Computed values

When beta-TeO3 (+6.75% shear strain between [1-100] and [11-20]) is calculated with hybrid DFT (HSE06), the mean NN distance is 1.897 Å, the minimum first-shell coordination distance d_min of O is 1.881 Å and the largest O–ligand distance in the first coordination shell is 1.932 Å.